ZrTaMn [Imma, no. 74], biaxial ε∥ = -1%, (010) plane
functional: DFT (PBE)
volume per atom: 17.2 Å3/atom

ScInGaAlO₆ [R3, no. 146], biaxial ε∥ = -1.5%, (0001) plane
functional: DFT (PBEsol)
out-of-plane strain normal to (0001): 1.316 %

Mg₃H₄O₅ [P-3m1, no. 164], +2% strain applied along the [1-100] axis
functional: rev-vdW-DF2
harmonic average of the effective mass of holes over crystal directions: 1.321 m₀
E_strain: 1.476 meV atom⁻¹
uniaxial normal stress (compression negative): 3.204 GPa

Ni₃Fe [R-3m, no. 166], biaxially strained by +3% in the (0001) plane, cell otherwise fixed
functional: DFT (PBEsol)
mean nearest-neighbour distance: 2.488 angstrom
minimum first-shell coordination distance d_min of Fe: 2.487 angstrom
distance from iron to the furthest atom in its first coordination sphere: 2.532 angstrom